DFT results

Compound  Symmetry  System  Theory  Remark  Result
hexagonal tantalum nitride  P-62m  interstitial chromium atom (Crᵢ)  r²SCAN  not checked against measurements; may not be converged with the cell's size  heat of solution of Cr from bulk chromium 8.01 eV
orthorhombic rhodium silicide  Pnma  interstitial helium atom (Heᵢ), ground-state configuration, 4 Si and 5 Rh around He, gaseous He as reservoir  PBEsol on rescaled r2SCAN geometries  not checked against measurements  E_sol (no ZPE) 3.59 eV; impurity solution energy after r2SCAN zero-point correction 3.72 eV